Calculated properties

initially bare amorphous InGaZnO₄ surface modified by 0.9 added HCl per nm², recoil ejection of Cl from the surface, outermost Cl atom with 2 Cl-Zn bonds to the surface, 4.865 eV recoil along the outward surface normal, 1.16 nm² cell, 0 K, single trajectory by r2SCAN molecular dynamics (remark: the fragment may still share charge with the slab where its flight was stopped; a learned potential made the glass) → outward normal displacement of Cl at t = 10.3 fs 0.52 angstrom, outward normal displacement of Cl at t = 22.3 fs 1.05 angstrom, outward normal displacement of Cl at t = 34.3 fs 1.51 angstrom, outward normal displacement of Cl at t = 50.8 fs 2.04 angstrom, outward normal displacement of Cl at t = 68.8 fs 2.52 angstrom, outward normal displacement of Cl at t = 89.8 fs 3.03 angstrom